LiCrBr4, neutral Vac_Cr in a sheet, 36-atom cell, μi = μi(pure element); optPBE-vdW (remark: doubtful: it includes the strain energy of another functional's geometry); formation energy E_f 4.38 eV
V5B2Ge (I4/mcm), neutral Va_V (14-fold site), 32-atom cell, μi = μi(pure element); r²SCAN; formation energy E_f 3.53 eV
Ti2Ir6B (Fm-3m), neutral Vac_B, 36-atom cell, μi = μi(pure element); r²SCAN+SOC (remark: doubtful: it includes the strain energy of another functional's geometry); formation energy E_f 0.09 eV
Ba2SrAg2 (P4/mbm), neutral Ba-on-Sr antisite, 30-atom cell, from the pure elements; GGA-PBEsol; formation energy E_f 0.07 eV
Ga3Se4 (P-43m), neutral C_i, Se-rich limit, 28-atom supercell; r²SCAN (remark: doubtful: it includes the strain energy of another functional's geometry); formation energy E_f 2.24 eV
Ca4Au3Sb (I4/mmm), neutral Sb_Au (8-fold site), 32-atom cell, μi = μi(pure element); mBEEF (remark: doubtful: it includes the strain energy of another functional's geometry); formation energy E_f -0.37 eV
LiH2N, neutral Vac_H in a sheet, 48-atom cell, μi = μi(pure element); TM (remark: doubtful: it includes the strain energy of another functional's geometry); formation energy E_f 2.28 eV
MnPdP (P31m), neutral P_Mn, 27-atom cell, μi = μi(pure element); BLYP (remark: doubtful: it includes the strain energy of another functional's geometry); formation energy E_f 2.86 eV
TiS3 (titanium trisulfide), neutral S_Ti in a sheet, Ti-rich limit, 32-atom supercell; rev-vdW-DF2 (remark: doubtful: it includes the strain energy of another functional's geometry); formation energy E_f 8.04 eV
Y3NbO7 (C2221), neutral Nb vacancy, 44-atom cell, from the pure elements; r²SCAN; formation energy E_f 16.73 eV
SrRu2GeAs (I4mm), neutral Vac_As, 25-atom cell, μi = μi(pure element); HSE (remark: doubtful: it includes the strain energy of another functional's geometry); formation energy E_f 5.14 eV
Hf4ZrSe8Te2, neutral Zr-on-Hf antisite (site 2 of 4) in a sheet, 30-atom cell, from the pure elements; MS1 (remark: doubtful: it includes the strain energy of another functional's geometry); formation energy E_f -0.12 eV